a-Al2O3 slab with 7.2 surface OH per nm², reaction O-[C3H9Si]* + HfCl4 → O-HfCl3* + [C3H9Si]Cl at a full inhibitor layer of (dimethylamino)trimethylsilane (bound by SiMe3(NMe2) + H* → SiC3H9* + C2H7N; 2.7 per nm²), less one molecule per cell,, A = 1.11 nm² per cell / r2SCAN+rVV10 (remark: one patch of a glass that a learned potential made; the slab has a lower form) / atoms-in-molecules (AIM) charge of the reacting O atom at the transition state: -1.54 e / atoms-in-molecules (AIM) charge of the reacting Si atom at the transition state: 2.91 e / atoms-in-molecules (AIM) charge of the reacting Hf atom at the transition state: 2.59 e / atoms-in-molecules (AIM) charge of the reacting Cl atom at the transition state: -0.68 e
Ir(111) clean surface, reaction OH* → O* + H* (ligand's decomposition on a metal; following H2O → OH* + H), A = 1.02 nm² per surface cell / r2SCAN+rVV10 / Bader partial charge of the reacting oxygen atom at the transition state: -0.79 e / Bader partial charge of the reacting hydrogen atom at the transition state: 0.21 e
a-SiO2 slab with 4.1 surface OH per nm², reaction O-[C3H9Si]* + HfCp(NMe2)3 → O-Hf(C5H5)(NMe2)2* + [C3H9Si]NMe2 (HfCp(NMe2)3 = (cyclopentadienyl)tris(dimethylamido)hafnium) at a full inhibitor layer of (dimethylamino)trimethylsilane (bound by SiMe3(NMe2) + H* → SiC3H9* + C2H7N; 2.8 per nm²), A = 1.45 nm² per cell / r2SCAN+rVV10 (remark: an unconfirmed saddle; one patch of a glass that a learned potential made; the slab has a lower form) / atoms-in-molecules (AIM) charge of the reacting O atom at the transition state: -1.67 e / atoms-in-molecules (AIM) charge of the reacting Si atom at the transition state: 2.98 e / atoms-in-molecules (AIM) charge of the reacting Hf atom at the transition state: 2.37 e / atoms-in-molecules (AIM) charge of the reacting N atom at the transition state: -1.23 e
m-ZrO2(-111) hydroxylated with 4.5 bridging OH nm⁻², reaction O-[C3H9Si]* + MoCl5 → O-MoCl4* + [C3H9Si]Cl at a full inhibitor layer of (dimethylamino)trimethylsilane (bound by SiMe3(NMe2) + H* → SiC3H9* + C2H7N; 3.0 per nm²), less one molecule per cell,, A = 1.33 nm² per cell / r2SCAN+rVV10 (remark: an unconfirmed saddle; other bonds change too) / atoms-in-molecules (AIM) charge of the reacting O atom at the transition state: -1.02 e / atoms-in-molecules (AIM) charge of the reacting Si atom at the transition state: 2.93 e / atoms-in-molecules (AIM) charge of the reacting Mo atom at the transition state: 2.22 e / atoms-in-molecules (AIM) charge of the reacting Cl atom at the transition state: -0.62 e